Computed values

SiO2(101) (α-cristobalite, single SiOH: 4.9 nm⁻²), surface O atom (bonded to H and Si, and to Hf of the adsorbate; donating an H bond to O; level with the adsorbate-free surface's top heavy atom) beside the adsorbed product of the step O-HfCl3* + H2Se → O-HfCl2(SeH)* + HCl (earlier: HfCl4 binds at O-H and loses Cl as HCl), coverage = 0.61/nm2 by HSE06 ΔSCF on r²SCAN+rVV10 geometries (remark: its lab check passed, but had no case like this; the product may have lower forms) → core-level O 1s binding energy (from the vacuum level of the adsorbate-free surface, calibrated to one measured line) 539.44 eV, core-level O 1s binding-energy shift (relative to the substrate's own line) 1.49 eV
OH-terminated amorphous InGaZnO4 (6.9 OH nm⁻²), surface Ga atom (bonded to 4 O, and to O of the adsorbate; 2.4 Å below the adsorbate-free surface's top heavy atom) beside reacted hexafluoroacetylacetone (enol) (split into C5HF6O2 (on Ga) and H (on O)), coverage = 0.86/nm2 by HSE06 ΔSCF on r²SCAN+rVV10 geometries (remark: its lab check passed, but had no case like this; one small patch, and a learned potential made the glass; the surface is metastable, as it has a lower form; other products may be lower) → core-level Ga 2p3/2 binding-energy shift (relative to the substrate's own line) 0.68 eV
surface-bound SiH4 on silicon-terminated tetragonal MoSi2(112) by rev-vdW-DF2 → Si-H bond length within the adsorbate 1.49 Å
glassy In2O3, O atom (bonded to 4 In at 2.10 to 2.21 Å) (the higher in coupling of 2 such), undefected host, quenched structure no. 4 by r2SCAN meta-GGA (remark: such values missed their lab check; a learned potential made the glass) → quadrupole coupling C_Q of ¹⁷O -1.22 MHz, field-gradient asymmetry η 0.65